{"formula": "CuMo2Ti3", "sg": "P4/mmm, No. 123", "xc": "r²SCAN", "resistivity times mean free path, ρλ (along c) [10⁻¹⁶ Ω m²]": 13.42}
{"formula": "CaMgBa2", "sg": "Imm2, No. 44", "xc": "HSE", "volume [Å³ per atom]": 44}
{"formula": "Pb3GeS4", "sg": "Amm2", "xc": "WC", "calculated band gap [eV]": 0.9}
{"formula": "GaAgMgTe3", "sg": "Cm, No. 8", "xc": "PET-MAD-S 1.6 (machine-learned potential)", "shear modulus (Hill average) [GPa]": 14.65, "Young's modulus (Hill average) [GPa]": 39.30, "Poisson's ratio (Hill average)": 0.341, "longitudinal speed of sound in a polycrystal [km/s]": 3.454, "transverse speed of sound in a polycrystal [km/s]": 1.696, "elastic Debye temperature [K]": 179.0}
{"formula": "NiPtS4", "sg": "P2/m, No. 10", "xc": "r2SCAN+D3(BJ)", "remark": "without LO-TO splitting", "top optical phonon [cm⁻¹]": 364}
{"formula": "GaFe7", "sg": "I4/mmm, No. 139", "case": "(110) in-plane biaxial strain of -1.5%", "xc": "r²SCAN", "volume [Å³ per atom]": 12}
{"formula": "ReSeS", "sg": "P2/m", "xc": "rVV10", "remark": "without LO-TO splitting", "top optical phonon [cm⁻¹]": 411}
{"formula": "SnGe4C", "sg": "P3m1", "xc": "PET-MAD-S 1.6 (machine-learned potential)", "volume [Å³ per atom]": 21}
{"formula": "Hf2Ba3O7", "sg": "I4/mmm, No. 139", "xc": "r2SCAN+D3(BJ)-ATM", "volume [Å³ per atom]": 16}
{"formula": "B4NPAs2", "sg": "P-4m2, No. 115", "xc": "r²SCAN", "density [g/cm³]": 4.450, "mean distance to the nearest neighbour [Å]": 1.901, "lattice constant a [Å]": 3.159, "lattice constant c [Å]": 8.901, "mean distance from the B site to its first shell of neighbours [Å]": 1.913}
{"formula": "SrRuZn", "sg": "P-6m2", "xc": "vdW-DF", "volume [Å³ per atom]": 24}
{"formula": "Ge4TeSSe6", "sg": "P3m1", "xc": "rVV10", "energy of formation [eV per atom]": -0.1}